DFT results

formula; symmetry; functional; result
Rb₂LiCoH₆; P3̄m1; r²SCAN; "mean Bader charge (Rb) 0.81 e; mean Bader charge (Li) 0.87 e; mean Bader charge (Co) 0.42 e; mean Bader charge (H) -0.48 e"
Ni₅Rh₆Ir; Cmmm; r²SCAN; "mean Bader charge (Ni) 0.22 e; mean Bader charge (Rh) -0.14 e; mean Bader charge (Ir) -0.22 e"
La₃Co₃Ag; P6₃/m; r²SCAN; "mean Bader charge (La) 1.08 e; mean Bader charge (Co) -0.66 e; mean Bader charge (Ag) -1.26 e"
CaS₂O₃·6H₂O; P1̄; r2SCAN+rVV10; "mean Bader charge (Ca) 1.69 e; mean Bader charge (H) 0.62 e; mean Bader charge (S) 1.32 e; mean Bader charge (O) -1.31 e"
Zr2Cd; I4/mmm; r²SCAN; "mean Bader charge (Zr) 0.45 e; mean Bader charge (Cd) -0.83 e"
ordered MgIn₀.₂Ga₀.₈; P4/mmm; r²SCAN; "mean Bader charge (Mg) 1.53 e; mean Bader charge (In) -1.26 e; mean Bader charge (Ga) -1.60 e"
LaRh2B2; Fddd; r²SCAN; "mean Bader charge (La) 1.63 e; mean Bader charge (Rh) -0.63 e; mean Bader charge (B) -0.19 e"
ordered Mg₀.₅Zn₁.₅Rh; P2₁/m; r²SCAN; "mean Bader charge (Mg) 1.59 e; mean Bader charge (Rh) -0.99 e; mean Bader charge (Zn) 0.13 e"